Simulation summary

crystal & space group & system & method & E_surf [J m-2] \\
\hline
cubic perovskite YPd3B(2 1 1) surface & - & - & r²SCAN & 1.42 \\
B2 AuZn(1 1 1) surface & - & - & r²SCAN & 1.00 \\
intermetallic YPd(2 1 1) surface & Pm-3m & - & r²SCAN & 1.20 \\
intermetallic Zr3Cd(1 1 0) surface & Pm-3m & - & r²SCAN & 1.80 \\
strontium orthotitanate(1 0 3) surface & P21/c & - & r²SCAN & 0.82 \\
CsCl-type ZrZn(2 1 0) surface & - & - & r²SCAN & 2.01 \\
lanthanum indium boride (La3InB) & Pm-3m & (2 2 1) surface & r²SCAN & 0.80 \\
intermetallic YHg(1 1 1) surface & Pm-3m & - & r²SCAN & 1.12 \\
nickel copper zinc antimonide (NiCuZn3Sb3) & P3m1 & (0001) surface, spin-unpolarized & r²SCAN & 0.50 \\
ZrTc2 & P63/mmc & (10-10) surface & r²SCAN & 2.56 \\
intermetallic Ta4CoIr(1 1 0) surface & I422 & spin-unpolarized & r²SCAN & 2.86 \\
scandium iridium boride (ScIr3B) & Pm-3m & (1 1 1) surface & r²SCAN & 2.20 \\
ruthenium metal(0001) surface & - & - & r²SCAN & 2.84 \\
intermetallic LaMgAl(1 2 1) surface & Imma & - & r²SCAN & 1.04 \\
YPd2Sb & Fm-3m & (111) surface & r²SCAN+rVV10 & 1.30 \\
intermetallic ScRh2Sn(1 1 0) surface & Fm-3m & - & r²SCAN & 1.25 \\